Simulation summary

1. NbTiN₂ (space group P4/mmm), +1.6% uniaxial strain along [001]: SCAN energy relative to the unstrained cell 3.987 meV/atom, uniaxial stress, positive in tension 8.119 GPa
2. B2NP (space group P3m1), +0.5% uniaxial strain along [1-100]: LDA energy relative to the unstrained cell 0.312 meV/atom, uniaxial stress, positive in tension 2.288 GPa